Relaxed structures from a DFT study of F on O's site next to Si on Hf's site in HfSiO4 (I41/amd)

They can include metastable forms and reference structures, such as a clean host or a free molecule. Learned potentials proposed many of the starting structures, and made any amorphous part.

A periodic cell (FHf59O239Si61, charge -1), relaxed in r2SCAN:
360
Lattice="-6.5813 -13.1625 5.9707 -9.8719 9.8719 -8.956 0 -13.1625 -11.9414" pbc="T T T"
O -9.876 -4.499 -18.984
O -9.896 -2.066 -18.975
Si -9.878 -3.287 -17.908
O -11.086 -6.577 -17.495
O -8.657 -6.579 -17.479
O -11.087 -9.863 -16.835
O -11.093 -3.293 -16.832
O -8.664 -3.286 -16.832
Hf -13.158 -9.872 -16.418
Si -9.876 -6.578 -16.416
Si -9.876 0.002 -16.417
O -13.163 -11.942 -15.995
O -13.159 -7.794 -16.002
O -6.573 -7.801 -16.007
O -6.573 -5.366 -16.005
O -9.874 -11.948 -15.346
O -9.879 -7.794 -15.341
O -9.879 -5.364 -15.339
O -9.885 -1.215 -15.346
O -9.874 1.216 -15.342
Si -13.166 -13.165 -14.926
Hf -9.872 -9.87 -14.931
Si -13.16 -6.58 -14.924
Si -6.574 -6.584 -14.937
Hf -9.875 -3.287 -14.924
O -14.375 -9.869 -14.506
O -11.946 -9.871 -14.509
O -7.798 -9.874 -14.513
O -5.366 -9.873 -14.512
O -11.953 -3.288 -14.512
O -7.799 -3.294 -14.508
O -7.792 -6.585 -13.868
O -5.361 -6.586 -13.856
O -7.807 -0.047 -13.863
O -14.38 -13.159 -13.847
O -11.95 -13.163 -13.849
O -7.802 -13.164 -13.85
O -11.947 -6.58 -13.846
Si -13.168 -16.433 -13.427
Hf -9.878 -13.16 -13.433
Si -13.159 -9.87 -13.43
Si -6.582 -9.875 -13.44
Hf -9.869 -6.581 -13.44
Si -6.582 -3.299 -13.436
Hf -9.867 0.002 -13.43
O -9.858 -15.231 -13.009
O -9.877 -11.087 -13.022
O -3.294 -11.087 -13.017
O -9.867 -8.658 -13.02
O -3.291 -8.657 -13.015
O -9.878 -4.505 -13.013
O -9.891 -2.078 -13.018
O -9.868 2.085 -13.021
O -9.849 4.522 -13.013
O -13.166 -17.651 -12.353
O -6.587 -15.238 -12.357
O -13.158 -11.085 -12.354
O -6.578 -11.09 -12.363
O -13.158 -8.653 -12.359
O -6.58 -8.661 -12.364
O -13.165 -4.504 -12.367
O -6.582 -4.517 -12.366
O -6.58 -2.096 -12.35
O -13.163 -15.228 -12.338
Hf -6.572 -6.584 -11.955
Si -9.869 -16.449 -11.937
Hf -13.164 -13.161 -11.933
Hf -6.586 -13.162 -11.943
Hf -0.005 -13.148 -11.934
Si -9.868 -9.873 -11.945
Si -3.292 -9.872 -11.941
Hf -13.166 -6.581 -11.934
Si -9.879 -3.288 -11.938
Hf -6.583 -0.015 -11.929
Si -9.866 3.299 -11.941
O -8.643 -6.585 -11.564
O -15.243 -13.159 -11.522
O -11.084 -13.162 -11.523
O -8.657 -13.154 -11.524
O -4.512 -13.162 -11.522
O -2.084 -13.158 -11.525
O -11.079 -6.584 -11.513
O -4.497 -6.584 -11.527
O -11.091 0.002 -11.524
O -8.668 -0.017 -11.524
O -8.654 -16.456 -10.862
O -11.082 -16.449 -10.86
O -4.504 -16.45 -10.863
O -15.235 -9.871 -10.873
O -11.08 -9.863 -10.867
O -8.65 -9.892 -10.875
O -4.507 -9.874 -10.866
O -2.079 -9.868 -10.863
O -11.091 -3.297 -10.854
O -8.66 -3.273 -10.87
O -4.506 -3.293 -10.865
O -11.094 3.305 -10.879
O -8.678 3.254 -10.844
Hf -13.164 -16.453 -10.453
Hf -6.583 -9.873 -10.452
Si -9.838 -6.582 -10.47
Si -3.283 -6.582 -10.45
Hf -13.176 -3.298 -10.451
Hf -6.589 -3.288 -10.45
Si -9.886 6.612 -10.457
Si -9.863 -19.743 -10.438
Hf -6.579 -16.451 -10.448
Si -9.87 -13.162 -10.448
Si -3.296 -13.161 -10.447
Hf -13.16 -9.87 -10.438
Si -9.878 -0.005 -10.445
O -13.191 -5.366 -10.061
O -6.582 1.216 -10.052
O -6.575 -18.525 -10.031
O -13.167 -14.384 -10.038
O -6.585 -14.376 -10.032
O -13.157 -11.959 -10.027
O -6.581 -11.947 -10.033
O -13.207 -7.794 -10.036
O -6.566 -7.797 -10.041
O -6.569 -5.368 -10.043
O -13.153 -1.214 -10.03
O -6.583 -1.223 -10.013
O -9.862 -20.959 -9.365
O -9.862 -18.528 -9.365
O -3.287 -18.527 -9.373
O -9.857 -14.379 -9.377
O -3.293 -14.376 -9.373
O -9.874 -11.948 -9.372
O -3.294 -11.947 -9.372
O -9.771 -7.809 -9.41
O -3.282 -7.796 -9.374
O -9.765 -5.356 -9.411
O -3.281 -5.367 -9.376
O -9.884 -1.223 -9.369
O -9.889 1.205 -9.366
O -9.829 5.382 -9.401
O -9.882 7.811 -9.367
Si -6.576 -19.739 -8.955
Hf -9.872 -16.45 -8.954
Hf -3.284 -16.454 -8.958
Si -13.163 -13.18 -8.952
Si -6.584 -13.161 -8.957
Hf -16.431 -9.871 -8.956
Hf -9.879 -9.874 -8.96
Hf -3.291 -9.872 -8.956
Si -13.111 -6.573 -8.96
Si -6.558 -6.581 -8.968
Hf -9.886 -3.297 -8.952
Hf -3.297 -3.292 -8.958
Si -6.587 0.021 -8.965
Hf -9.85 3.287 -8.961
O -14.37 -9.91 -8.563
O -11.948 -9.873 -8.554
O -11.947 -16.457 -8.539
O -7.793 -16.454 -8.54
O -5.363 -16.451 -8.539
O -7.795 -9.872 -8.54
O -5.365 -9.87 -8.542
O -1.218 -9.862 -8.537
O -11.973 -3.341 -8.516
O -7.807 -3.297 -8.537
O -5.373 -3.297 -8.539
O -7.821 3.217 -8.498
O -11.944 3.296 -8.544
O -11.774 -6.559 -8.1
O -7.791 -19.74 -7.88
O -5.363 -19.739 -7.879
O -11.936 -13.218 -7.896
O -7.798 -13.159 -7.881
O -5.368 -13.163 -7.883
O -7.764 -6.584 -7.888
O -5.343 -6.579 -7.89
O -1.207 -6.576 -7.881
O -14.351 -6.49 -7.889
O -11.95 0.009 -7.88
O -7.801 0.006 -7.881
O -5.373 0.009 -7.88
O -7.79 6.597 -7.828
Si -6.585 -23.027 -7.461
Hf -9.866 -19.744 -7.461
Si -6.578 -16.451 -7.465
Hf -9.881 -13.161 -7.462
Hf -3.293 -13.162 -7.462
Si -13.164 -9.934 -7.457
Si -6.58 -9.871 -7.466
Hf -9.848 -6.59 -7.545
Hf -3.272 -6.581 -7.464
Si -13.215 -3.269 -7.464
Si -6.59 -3.29 -7.466
Hf -9.877 -0.002 -7.462
Si -6.579 3.276 -7.468
Hf -9.847 6.585 -7.463
O -9.875 -11.077 -7.051
O -9.877 4.508 -7.053
O -9.872 -17.669 -7.044
O -9.866 -15.242 -7.05
O -3.289 -15.237 -7.045
O -3.292 -11.084 -7.047
O -3.288 -8.655 -7.045
O -9.877 -8.638 -7.042
O -9.887 -4.54 -7.033
O -3.295 -4.506 -7.047
O -9.89 -2.096 -7.048
O -3.302 -2.077 -7.048
O -9.894 2.069 -7.037
O -13.137 -11.221 -6.479
O -6.6 -24.235 -6.379
O -6.58 -21.811 -6.387
O -6.579 -17.665 -6.389
O -6.581 -15.236 -6.391
O -6.577 -11.085 -6.391
O -6.567 -8.655 -6.391
O -13.392 -4.453 -6.365
O -6.58 -4.506 -6.389
O -6.59 -2.077 -6.389
O -13.151 -2.046 -6.408
O -13.158 2.08 -6.384
O -6.582 2.073 -6.365
O -6.576 4.496 -6.389
O -13.218 -8.81 -6.34
Si -13.55 -6.319 -6.121
Hf -6.575 -19.74 -5.971
Si -9.873 -16.453 -5.971
Hf -6.585 -13.159 -5.975
Si -9.872 -9.863 -5.971
Si -3.289 -9.871 -5.969
Hf -6.543 -6.581 -5.982
Si -9.894 -3.311 -5.969
Si -3.304 -3.291 -5.973
Hf -13.163 -0.002 -5.965
Hf -6.589 0.005 -5.975
Si -9.876 3.293 -5.976
O -8.651 -19.743 -5.556
O -11.078 -13.181 -5.558
O -8.655 -13.162 -5.556
O -4.51 -13.158 -5.556
O -8.597 -6.584 -5.554
O -4.485 -6.581 -5.557
O -2.06 -6.574 -5.551
O -15.302 -6.433 -5.626
O -11.089 -0.003 -5.552
O -8.662 -0.008 -5.555
O -4.516 -0.004 -5.553
F -10.949 -6.614 -5.455
O -8.658 -16.453 -4.897
O -4.507 -16.452 -4.898
O -11.065 -9.88 -4.877
O -8.645 -9.865 -4.909
O -4.504 -9.872 -4.894
O -2.075 -9.871 -4.894
O -15.278 -3.253 -4.87
O -11.11 -3.322 -4.897
O -8.673 -3.296 -4.897
O -4.516 -3.292 -4.896
O -2.087 -3.289 -4.899
O -8.662 3.295 -4.897
O -4.5 3.284 -4.891
Hf -6.582 -23.031 -4.475
Hf -6.582 -16.45 -4.482
Si -9.869 -13.17 -4.48
Si -3.295 -13.159 -4.48
Hf -6.583 -9.87 -4.478
Hf -13.165 -9.791 -4.512
Si -3.274 -6.58 -4.476
Hf -13.195 -3.319 -4.452
Hf -6.595 -3.289 -4.481
Si -9.875 0 -4.479
Si -3.302 -0.002 -4.478
Hf -6.582 3.29 -4.489
Si -9.717 -6.59 -4.415
O -6.582 -20.955 -4.063
O -6.581 -18.526 -4.065
O -6.593 -14.375 -4.067
O -6.588 -11.946 -4.067
O -6.563 -7.793 -4.058
O -6.568 -5.364 -4.059
O -13.168 -1.208 -4.066
O -6.59 -1.217 -4.061
O -6.587 1.213 -4.056
O -13.205 -5.245 -3.854
O -13.168 -7.922 -3.812
O -9.873 -14.384 -3.403
O -9.86 -11.96 -3.4
O -3.292 -11.947 -3.402
O -9.822 -7.807 -3.381
O -3.285 -7.795 -3.403
O -9.835 -5.362 -3.393
O -3.293 -5.363 -3.404
O -9.873 -1.214 -3.402
O -3.303 -1.217 -3.404
O -3.3 1.213 -3.402
Si -6.577 -19.74 -2.989
Si -6.592 -13.16 -2.992
Hf -9.886 -9.894 -2.98
Hf -3.29 -9.872 -2.984
Si -13.158 -6.578 -2.972
Si -6.568 -6.578 -2.981
Hf -9.889 -3.279 -2.979
Hf -3.305 -3.291 -2.982
Si -6.588 -0.003 -2.986
Hf -3.292 3.288 -2.985
O -7.803 -16.458 -2.57
O -5.378 -16.446 -2.585
O -7.795 -9.872 -2.574
O -5.366 -9.873 -2.566
O -7.805 -3.288 -2.57
O -5.377 -3.287 -2.569
O -1.242 -3.297 -2.563
O -11.915 -9.941 -2.524
O -14.401 -3.209 -2.534
O -11.938 -3.227 -2.538
O -7.804 -13.161 -1.913
O -5.376 -13.16 -1.923
O -11.93 -6.557 -1.874
O -7.788 -6.575 -1.909
O -5.358 -6.579 -1.904
O -5.374 -0.005 -1.909
O -1.238 0.002 -1.915
Si -6.583 -16.449 -1.501
Hf -9.883 -13.164 -1.493
Si -6.586 -9.867 -1.495
Hf -9.882 -6.584 -1.46
Hf -3.28 -6.58 -1.489
Si -6.591 -3.289 -1.493
Hf -3.299 -0.001 -1.491
O -9.849 -11.096 -1.065
O -9.865 -8.66 -1.064
O -3.293 -8.656 -1.077
O -9.871 -4.5 -1.071
O -3.304 -4.504 -1.075
O -3.299 -2.075 -1.074
O -6.569 -17.66 -0.419
O -6.599 -15.231 -0.429
O -6.592 -11.079 -0.418
O -6.584 -8.652 -0.419
O -6.582 -4.503 -0.416
Hf -6.599 -13.15 -0.009
Si -9.867 -9.877 0.004
Si -3.291 -9.87 0.001
Hf -13.161 -6.581 -0.011
Hf -6.574 -6.578 -0.001
Si -3.289 -3.291 0.002
O -8.671 -13.163 0.415
O -4.528 -13.119 0.385
O -11.078 -6.581 0.434
O -8.65 -6.577 0.425
O -4.502 -6.582 0.422
O -8.655 -9.871 1.084
O -4.51 -9.864 1.071
O -2.07 -3.294 1.071
Hf -6.604 -16.436 1.466
Hf -6.581 -9.865 1.494
Si -3.282 -6.58 1.493
O -6.614 -14.352 1.89
O -6.59 -11.934 1.911
O -6.579 -7.791 1.91
Si -6.6 -13.15 2.986
O -7.8 -9.865 3.406
O -5.371 -9.865 3.404
